compound  symmetry  case  functional  remark  result
an O vacancy in amorphous In-Si oxide (In:Si = 5:1)  -  23 sampled sites that can trap electrons, Fermi level at the conduction band minimum  DD-PBE0  a learned potential made the glass; not checked against measurements  fraction of sites with stable charge state +2 57 %; fraction of sites with stable charge state 0 43 %
freestanding (112)-oriented tetragonal Hf$_{0.5}$Zr$_{0.5}$O$_2$ (P42/nmc) thin film with a thickness of 8 cation layers  -  indexed using lattice parameters 3.6, 3.6 and 5.2 Å, alternating planes of hafnium and zirconium, uptake of 1 HCl per 37 Å² cell on each face  PBEsol on r2SCAN+rVV10 geometries  not checked against measurements  E(parent bulk) − E(monoclinic P21/c bulk) 106.6 meV per cation
ZrSiO4  I41/amd  N on O's site next to N on O's site, charge -1, spin 1/2, about C1 symmetry, nucleus: O with 1 Si at 1.62 Å and 2 Zr at 2.21 to 2.24 Å, 2.87 Å from the atom with the most spin  HSE  this charge is never the stable one  principal component of A(¹⁷O) with the smallest absolute value -5.32 MHz; ¹⁷O principal hyperfine coupling constant (middle by magnitude) -5.42 MHz; largest-magnitude principal value of the ¹⁷O hyperfine tensor -13.5 MHz; core-polarization contribution to the ¹⁷O isotropic hyperfine coupling constant 1.93 MHz
bilayer of α-In2Se3-type Ga2Te3 (fourfold side down) in AbBcA CaAbC stacking  -  anion positions in capital letters, lowest atomic plane first  rev-vdW-DF2  not checked against measurements; rough, as the gap is nearly or fully closed; a layer's own planes slip at some shifts, so it may keep its form only by symmetry; sensitive to the choice of valence shells  energy relative to AbBcA BcCaB stacking 17.94 meV per unit cell; van der Waals gap (distance between facing atomic planes) 3.303 Å
zinc-blende SiGe  F-43m  Cd on Si's site, an ordered alloy, charge 0, spin 1, about C3v symmetry, nucleus: Ge with 3 Si at 2.37 Å and 1 Cd at 2.50 Å, 4.21 Å from the atom with the most spin  r2SCAN on HSE06 geometries  the ground state is unsure; probably depends on the cell's size  N↑ − N↓ in the atom's Voronoi cell 0.010 electrons
gas-phase protolysis SiH(N(CH3)2)3 + CH3SH → Si(N(CH3)2)3(SCH3) + H2  -  -  ωB97X-D3(BJ)  -  first reactant's reacting Si–H bond length 1.49 Å; Si-H Mayer BO (reacting bond, reactant 1) 0.97; Hirshfeld charge of Si in the first reactant 0.41 e; bond distance d(H–S) (reactant 2, reacting bond) 1.34 Å; H-S Mayer BO (reacting bond, reactant 2) 0.98
In-Ga-O in the amorphous phase (In:Ga at. ratio 1:1)  -  In atom (bonded to 5 O at 2.01 to 2.51 Å), melt-quench model no. 6, without defects  HSE06 on r2SCAN geometries  such values missed their lab check, which had only other elements; a learned potential made the glass  ¹¹⁵In NQCC (C_Q) -265 MHz
interstitial In in amorphous Ru$_{50}$Ti$_{50}$  -  relaxation started from the biggest holes in the network, averaged over sites  RPBE on r2SCAN geometries  not checked against measurements; a learned potential made the glass  solution energy relative to bulk In 0.36 eV
amorphous HfO2 on amorphous In3GaZn2O8  -  Hf atom (bonded to 5 O at 1.99 to 2.18 Å and 1 Zn at 3.06 Å; 2.0 Å from the defect's centre; at the interface) at an O vacancy (charge 0; 0.1 Å into the amorphous HfO2 from the interface) in a stack  HSE  one small model of the interface  Hf IAO charge (ground state) 1.24 e
amorphous In-Ga-Zn oxide (In:Ga:Zn = 1:1:2)  -  Ga atom (bonded to 4 O; 3.24 Å from the defect) at interstitial H (charge -1; as a hydroxyl; nearest metals Zn at 2.4 Å, Zn at 2.4 Å, Zn at 2.5 Å, Zn at 2.8 Å and In at 2.9 Å)  r²SCAN  such values missed their lab check; a learned potential made the glass; it may ionize in a larger cell; metals trap two of the electrons, and in HSE06 such forms are almost never as stable as charge +1; includes a lasting rearrangement of the glass  ⁷¹Ga NMR quadrupolar coupling parameter C_Q 9.3 MHz; electric-field-gradient (EFG) asymmetry η 0.66
amorphous Ga-Zn oxide (Ga:Zn = 5:1)  -  O atom (bonded to 3 Ga; 3.21 Å from the defect) at interstitial H (charge -1; as a hydroxyl; nearest metals Ga at 2.4 Å, Ga at 2.5 Å, Zn at 2.8 Å, Ga at 2.9 Å and Ga at 3.0 Å)  LAK on r2SCAN geometries  such values missed their lab check; a learned potential made the glass; metals trap two of the electrons; includes a lasting rearrangement of the glass  nuclear quadrupole coupling constant C_Q of ¹⁷O 5.66 MHz
Ge at the Ir Σ11 (113) symmetric tilt GB with [1$\bar{1}$0] tilt axis (fcc)  -  replacing the least crowded iridium atom, one solute atom for every 0.86 nm²  r²SCAN  this method missed its lab check  ΔE$_{seg}$ (bulk Ir substitutional reference, negative = exothermic segregation) -0.12 eV
gas-phase ligand-exchange reaction WH$_3$F$_3$ + AlH$_3$ → WH$_4$F$_2$ + AlH$_2$F  -  -  collision theory for hard spheres 5 Å across  not checked against measurements; no saddle was found, and the real rate may be far lower; the pair may be trapped as a complex  upper limit to log₁₀ k at 100 °C (high-pressure limit, k in cm³ molecule⁻¹ s⁻¹) -9.4; upper limit to log₁₀ k at 200 °C (high-pressure limit, k in cm³ molecule⁻¹ s⁻¹) -9.3; upper limit to log₁₀ k at 300 °C (high-pressure limit, k in cm³ molecule⁻¹ s⁻¹) -9.3; upper limit to log₁₀ k at 400 °C (high-pressure limit, k in cm³ molecule⁻¹ s⁻¹) -9.2
Si(111), with one OH on each top Si atom  -  ordered monolayer of the aminosilane C16H37NSi (O-H* + R-SiMe2(NMe2) → O-SiMe2R* + HNMe2, R = dodecyl)  BEEF-vdW on rev-vdW-DF2 geometries  not checked against measurements; a small difference, which magnifies errors; at one density or more, includes a rearrangement of the surface  ΔE$_{rxn}$ per additional molecule for a coverage change from 2.61 to 3.13 nm⁻² (exothermic if negative) 1.5 eV
shorted FeCAP made of (001)-oriented Pca21 Hf$_{0.5}$Zr$_{0.5}$O$_2$ and Mo(110) electrodes  -  8 cation planes thick, ordered alloy, bcc Mo strained to fit the film, abrupt single-domain model, polarization counted from cubic fluorite, with W in place of all the outermost cations and 1 O added for each outermost cation at its top interface, polarized toward the top interface  PBEsol on r2SCAN+rVV10 geometries  not checked against measurements  out-of-plane electric field in the film (negative when opposite to the polarization) -0.1 MV/cm
O transfer to the surface (WOF$_4$* → WF$_4$* + O*) on the Si-terminated (112) slab of tetragonal WSi$_2$ with a preadsorbed H layer of 7.2 atoms nm⁻²  -  lateral cell area: 1.24 nm²  r2SCAN+rVV10//rev-vdW-DF2  the same calculation in rev-vdW-DF2 missed its lab check on clean surfaces' barriers; DFT didn't follow the whole path; it binds differently on the clean surface; the clean surface's value is doubtful  coverage-induced shift of the transition-state energy from its clean-surface value, both relative to the gas phase -0.24 eV